Simulation summary

formula, space group, case, functional, nearest-neighbor Mn-N distance (charge state -1) [Å], displacement of Mn from the lattice site in charge state -1 [Å]
BN, F-43m, Mn-on-B substitution (MnB), HSE, 1.84, 0.00